r2SCAN with HSE06 band edges predicts that a platinum-on-bismuth antisite defect in pyrochlore Bi$_2$Pt$_2$O$_7$ (Δμ from equilibrium with the host's decomposition products) has a formation energy with the Fermi level at midgap of 1.40 eV. DFT-r2SCAN predicts that the (103) surface of LaPt2In7 (space group I4/mmm) (ending in half a plane of La over In) has a shift of the outer La atoms toward the vacuum, relative to the slab midplane of -0.04 Å.